DFT results

Pt1 S4 Sn1 (C2/m), biaxial ε_∥ = -1.5%, (001) plane by PET-MAD-S 1.6+D3(BJ) (machine-learned potential) → volume 20.5 Å³ per atom